Compound & Space group & Functional & Calculated band gap [eV] & measured \\
\hline
B2 NiAl & Pm-3m & GGA-PBEsol & 0.00 & band gap 0 eV (CsCl structure, metallic, no gap) \\